Computed values

Me-amd adsorbed on Ru(10-15) precovered with 17.7 Si per nm² (1.69 nm² cell, Me-amd: N,N'-dimethylacetamidinate) was studied in r²SCAN+rVV10//rev-vdW-DF2 (remark: the same calculation in rev-vdW-DF2 missed its lab check on clean surfaces; the surface itself rearranges; the layer rearranges into a lower form than its reference; the layer is metastable; the clean surface's cell may differ in width), where its change in adsorption energy from the clean surface (positive if weaker) equals 0.45 eV.

the reaction HI* → H* + I* on Si-terminated Mo3Si(110) precovered with 6.7 I per nm² (1.35 nm² surface supercell) was studied in optB88-vdW//rev-vdW-DF2 (remark: not checked against measurements), where its reaction energy (each species adsorbed separately) equals -0.12 eV.

An O atom (bonded to 3 In; 3.24 Å from the defect) at an O vacancy (charge +2; the missing O was bonded to 4 In; nearest metals In at 2.5 Å, In at 2.5 Å, In at 2.5 Å, In at 2.7 Å and In at 3.5 Å) in amorphous In2O3 was studied in r2SCAN meta-GGA (remark: not checked against measurements; a learned potential made the glass; without the cell's charged background, about 0.2 eV higher per unit of positive charge; with the core hole its sign may differ), where its initial-state O 1s binding-energy shift (relative to its element's mean in the defect-free film) equals -0.27 eV and its initial-state O 1s binding-energy shift (relative to the same atom without the defect) equals 0.33 eV.

A Na dopant on a Ca site adjacent to a Na dopant on a Ca site in calcium fluoride (CaF2) (No. 225) (lowest-energy configuration for each charge state) was studied in DD-r²SCAN (remark: the spin is unsure; not checked against measurements), where its transition level above valence band (0/-1) equals 3.41 eV, its pressure coefficient of the transition level's height above the valence band (0/-1) equals -5 meV/GPa and its pressure coefficient of the transition level's depth below the conduction band (0/-1) equals 76 meV/GPa.

a (100) superlattice of anatase TiO2 and ZrO2 (2 and 2 cation planes in turn, stress-free, space group P2/c, the ideal anatase cell's axes) was studied in r²SCAN+rVV10 (remark: this method missed its lab check), where its soft-mode frequency along a equals 253 cm-1, its soft-mode frequency along b equals 83 cm-1, its soft-mode frequency along c equals 185 cm-1, its soft-mode share of the ionic permittivity along a equals 0.39, its soft-mode share of the ionic permittivity along b equals 0.20 and its soft-mode share of the ionic permittivity along c equals 0.22.

Mn migration by the vacancy mechanism in TiB2 (P6/mmm) (on Ti's site, paired with a vacancy of Ti) was studied in r2SCAN meta-GGA (remark: not checked against measurements; may not be converged with the cell's size), where its solute-vacancy binding energy (positive if they attract) equals 0.04 eV.

Within B3LYP-D4/C-PCM with no outer waters, Ag(CH2N5)2⁻ (aq) (linear, singlet, ligand bound by 2 ring N; ligand, in any protonation state: 5-aminotetrazolate) is found to have a highest harmonic wavenumber of 3650 cm-1.

The etch step *SnBr + HBr(g) → *SnBr-Br + H (on 1 O) (HBr splitting its H-Br bond; once the site has reacted with 1 HBr) on clean rutile SnO2(110) surface (1.29 nm² supercell) was studied in r²SCAN+rVV10 (remark: sensitive to the slab's thickness), where its zero-point correction to the adsorption energy before reaction equals 0.05 eV.

One excess Cl atom in titanium disilicide (TiSi2) (No. 70) (on the Si sublattice, displacing the host Si, axes ordered a < b < c) was studied in RPBE (remark: not checked against measurements; a lower pair with a displaced host atom isn't counted; may not be converged with the cell's size), where its formation energy relative to that of Cl's most stable site (extreme Ti-rich limit, where a native defect costs no energy) equals 3.17 eV, its formation energy relative to that of Cl's most stable site (extreme Si-rich limit, where a native defect costs no energy) equals 1.78 eV and its formation energy relative to that of Cl's most stable site (chemical potentials midway between their two extremes) equals 2.33 eV.

the reaction SiH3N(CH3)2* → SiH2N(CH3)2* + H* on Co/Si-terminated CoSi2(110) was studied in harmonic transition-state theory on r²SCAN+rVV10//rev-vdW-DF2 (remark: the same calculation in rev-vdW-DF2 missed its lab check on barriers; an adsorbed state has a lower form, perhaps behind a barrier; it probably has a faster way to split; DFT didn't follow the whole path), where its log10 of the forward rate constant in s⁻¹ (200 °C) equals 10.2, its log10 of the forward rate constant in s⁻¹ (300 °C) equals 10.5 and its log10 of the forward rate constant in s⁻¹ (400 °C) equals 10.8.

the reaction MoO2(acac)2* → MoO2(CH3C(O)CHC(CH2)O)(acac)* + H* on Mo(321) precovered with 5.4 Si per nm² (1.67 nm² cell, acac: acetylacetonate) was studied in harmonic transition-state theory on RPBE//rev-vdW-DF2 (remark: may be too fast, as any rise to the separated fragments isn't counted), where its log10 of the forward rate constant in s⁻¹ (200 °C) equals 3.2, its log10 of the forward rate constant in s⁻¹ (300 °C) equals 4.8, its log10 of the forward rate constant in s⁻¹ (400 °C) equals 5.9 and its log10 of the reaction probability per collision from the gas (300 °C) equals -5.1.

Within optB88-vdW//rev-vdW-DF2, the decomposition of adsorbed cyclic CH(O)CHCHCHCH to adsorbed cyclopentadienyl and adsorbed atomic oxygen on the (111) surface of copper (remark: the same calculation in rev-vdW-DF2 missed its lab check) is found to have an activation barrier from the adsorbed reactant of 0.35 eV.

Within r2SCAN meta-GGA, a Si vacancy with added 3 H near the interface of HfO2/SiO2 on Si(001) (3.0 Å below the upper SiO2/Si(001) interface (interface 1), in the Si) (remark: one site in one model; shallow levels aren't counted) is found to have a stable charge with the Fermi level at the VBM of Si of 1 e and a stable charge with the Fermi level at the CBM of Si of -1 e.

An O atom (of a hydroxyl; neighbours Zn at 2.00 Å (which has 4 O), Zn at 2.05 Å (4 O), Zn at 2.34 Å (5 O); H at 0.981 Å; 0.98 Å from the defect) at interstitial H (charge +1; as a hydroxyl; nearest metals Zn at 2.3 Å, Zn at 2.4 Å, Ga at 2.6 Å, Zn at 2.7 Å and Zn at 3.1 Å) in non-crystalline Ga-Zn oxide of metal composition Ga:Zn = 1:2 was studied in r²SCAN ΔSCF (remark: a learned potential made the glass; includes a lasting rearrangement of the glass; without the cell's charged background, about 0.2 eV higher per unit of positive charge), where its core-level O 1s binding-energy shift (relative to its element's mean in the defect-free film) equals 1.18 eV.

The H interstitial adjacent to a Cl dopant on a S site in 2H-tungsten disulfide (No. 194) (2H polytype, lattice fixed to experiment, defect charge 0, point group Cs) was studied in DFT (PBEsol), where its bond length H-W (at the defect) equals 1.642 Å.

Within r2SCAN meta-GGA, the N interstitial in gallium arsenide (GaAs) (charge 0, C2v symmetry, local vibrational mode: the 2nd highest of 3) is found to have an isotope shift of the harmonic wavenumber (¹⁵N in place of ¹⁴N at the defect's N) of -21.1 cm-1.

Within r²SCAN+rVV10, (0001)-oriented WZ GaN between two shorted SrVO3(001) electrodes terminated by VO2 planes (8 cation planes thick, cubic perovskite SrVO3 strained to fit the film, abrupt single-domain model, planes counted from the interface that the polarization points away from) (remark: not checked against measurements; an electrode reconstructed) is found to have a density of states at the Fermi level in cation plane 1 of 0.024 per eV per cation, a density of states at the Fermi level in cation plane 2 of 0.0019 per eV per cation, a density of states at the Fermi level in cation plane 3 of 0.00028 per eV per cation, a density of states at the Fermi level in cation plane 4 of 8.6e-05 per eV per cation, a density of states at the Fermi level in cation plane 5 of 0.00017 per eV per cation and a density of states at the Fermi level in cation plane 6 of 0.00073 per eV per cation.

Within rev-vdW-DF2, diffusion of F toward the bulk at the Al/Co-terminated CoAl(110) surface (θ_F = 4.4 nm⁻² (3 atoms/cell), least-bound adatom, IS: lowest on-surface minimum, FS: lowest subsurface minimum at depth ≤ 2.15 Å, rest of the adlayer still adsorbed) (remark: not checked against measurements) is found to have an overall barrier (without zero-point energy) of 4.44 eV, a zero-point correction to the barrier of 0 eV and a rate prefactor (300 °C) of 2.9e+12 s⁻¹.

Within r²SCAN on HSE06 geometries, a W dopant on a Hf site adjacent to a S dopant on an O site in m-hafnium oxide (charge -1, spin 3/2, on the O site with 3 Hf at a mean 2.08 Å, about C1 symmetry, nucleus: W with 5 O at 2.02 to 2.20 Å and 1 S at 2.29 Å, part of the defect and with the most spin) (remark: transition-metal guests' couplings missed their lab check; the orbital term is left out, and may be large; the isotropic part lacks core polarization; in a test radical the isotropic part was over 25% off the all-electron value) is found to have an axial ¹⁸³W hyperfine coupling b (A∥ = a + 2b) of 1.24 MHz.

Within r2SCAN meta-GGA, a Zn atom (bonded to 4 O; 3.49 Å from the defect) at an O vacancy (charge +2; the missing O was bonded to 2 In and 1 Zn; nearest metals Zn at 2.1 Å, In at 2.4 Å, In at 2.8 Å, Zn at 3.1 Å and Zn at 3.1 Å) in amorphous InGaZnO_x (In/Ga/Zn molar ratio 2/1/3) (remark: such values missed their lab check; a learned potential made the glass; includes a lasting rearrangement of the glass) is found to have a quadrupole coupling C_Q of ⁶⁷Zn of 13.2 MHz and a field-gradient asymmetry η of 0.19.

the reaction SiH3CH3* → CH3* + SiH3* on Ni-terminated δ-Ni2Si(100) (axes b < a < c) precovered with 2.9 PF3 per nm² (1.05 nm² surface supercell) was studied in harmonic transition-state theory on optB88-vdW//rev-vdW-DF2 (remark: the same calculation in rev-vdW-DF2 missed its lab check on clean surfaces' barriers; it may split as it lands; the barrier may be too high, as the path starts above the reactants' lowest state; the layer rearranges into a higher form than its reference, and a lower one may exist), where its log10 of the forward rate constant in s⁻¹ (200 °C) equals -1.3, its log10 of the forward rate constant in s⁻¹ (300 °C) equals 1.1 and its log10 of the forward rate constant in s⁻¹ (400 °C) equals 2.8.

the reaction Ni(CH2CHCH2)2(g) → Ni(s) + 4/3 CH3CHCH2(g) + C2H2(g) was studied in ωB97M(2) with measured sublimation enthalpies (remark: the same calculation in ωB97M-V missed its lab check), where its reaction enthalpy at 298 K equals 1.82 eV.

A Zn atom (bonded to 4 O; to 5 O without the defect; 2.08 Å from the defect) at an O vacancy (charge 0; the missing O was bonded to 4 Zn; nearest metals Zn at 1.7 Å, Zn at 1.8 Å, Zn at 1.9 Å, Zn at 2.1 Å and Zn at 3.2 Å) in non-crystalline In-Zn oxide of metal composition In:Zn = 1:5 was studied in LAK on r²SCAN geometries (remark: such values missed their lab check; a learned potential made the glass; it may ionize in a larger cell), where its quadrupole coupling C_Q of ⁶⁷Zn equals -8.7 MHz.

Within HSE06 on r²SCAN geometries, a Zn atom (bonded to 4 O at 1.87 to 2.19 Å) in non-crystalline In-Zn oxide of metal composition In:Zn = 1:1 (undefected host, quenched structure no. 6) (remark: such values missed their lab check; a learned potential made the glass) is found to have a quadrupole coupling C_Q of ⁶⁷Zn of 28.5 MHz.

Within RPBE on r²SCAN geometries, a Re dopant on a W site in ditungsten carbide (W2C) (No. 162) (remark: not checked against measurements) is found to have a solution energy (against bulk Re and bulk W) of 0.50 eV.

Within HSE06 hybrid DFT, a Sn dopant on a Ga site adjacent to a Li dopant on a Ga site in gallium nitride (GaN) (lowest-energy configuration for each charge state) (remark: not checked against measurements) is found to have a transition level above the valence band top at a hydrostatic volume change of -1.5% (0/-1) of 0.838 eV, a transition level above the valence band top at a hydrostatic volume change of +1.5% (0/-1) of 0.878 eV, a transition level above the valence band top at -2% biaxial strain in the (001) plane (0/-1) of 0.799 eV, a transition level above the valence band top at +2% biaxial strain in the (001) plane (0/-1) of 0.795 eV, a transition level above the valence band top at -1% strain under uniaxial stress along [100] in the most favourable orientation (0/-1) of 0.820 eV and a transition level above the valence band top at +1% strain under uniaxial stress along [100] in the most favourable orientation (0/-1) of 0.849 eV.

Within DD-RSH-CAM, Si on Se's site in Ge4SeS3 (P-1) (an ordered alloy) is found to have a distance from the Si atom to its nearest neighbour, S (charge +4) of 2.18 Å, a displacement of the Si atom from the lattice site (charge +4) of 2.26 Å, a distance from the Si atom to its nearest neighbour, S (charge +2) of 2.24 Å, a displacement of the Si atom from the lattice site (charge +2) of 1.11 Å, a distance from the Si atom to its nearest neighbour, S (charge +1) of 2.27 Å and a displacement of the Si atom from the lattice site (charge +1) of 1.05 Å.

Within r²SCAN+rVV10, initially bare Ag(100), after adsorbing 0.8 O per nm² (1.33 nm² cell) (remark: this method missed its lab check on level shifts) is found to have a work function of 4.43 eV and a change in work function from the unmodified surface of 0.16 eV.

Within optB88-vdW//rev-vdW-DF2, Si3H8* → SiH3SiH2* + SiH3* on Si-terminated TaSi2(10-12) with 7.9 CH3O nm⁻² preadsorbed (1.53 nm² surface supercell) (remark: the same calculation in rev-vdW-DF2 missed its lab check on clean surfaces' barriers; the layer has a lower arrangement that the search missed; the surface itself rearranges; counts from the reactant's rearranged layer; the top may be too high, as its layer is in a higher form than the reactant's; the search may have missed a lower arrangement of the layer; may include a further rebuilding of the surface; getting through the layer probably has a higher barrier; only an estimate, as no saddle converged; it binds differently on the clean surface; the clean surface's value is doubtful) is found to have an energy of the transition state less that on the clean surface, both relative to the gas of 2.15 eV.

tetragonal (P42/nmc) Hf0.5Zr0.5O2 with Ga on 9.38% of the cation sites and P on 9.38% of the cation sites (stress-free, one quasi-random Hf13Zr13Ga3P3O64 cell) was studied in r²SCAN+rVV10 (remark: this method missed its lab check; the tetragonal cell is distorted, and is tetragonal only on average), where its energy relative to the monoclinic phase equals -31.3 meV per formula unit.

The etch step *GaCl + *O + HCl(g) → *GaCl-Cl + *O-H (HCl splitting its H-Cl bond; once the site has reacted with 1 HCl) on clean amorphous InGaZnO4 surface (initial-state d(Ga–O) = 1.82, 1.85, 1.87 Å, d(Ga–Cl) = 2.14 Å, 1.16 nm² surface cell) was studied in r²SCAN+rVV10 (remark: one patch of a glass that a learned potential made), where its highest occupied level of the slab (before the step, relative to vacuum) equals -7.44 eV and its lowest unoccupied level of the slab (before the step, relative to vacuum) equals -5.62 eV.

Within PBE0-D3(BJ), the gas-phase reaction cyclo[CH2CH2CHCHCHCHCHCH] → cyclo[CCHCH2CHCHCHCHCH] + H2 (remark: not checked against measurements; a species has a lower, rearranged form) is found to have a reaction enthalpy at 298 K of 124.0 kJ/mol and a reaction entropy at 298 K and 1 bar of 130 J/(mol K).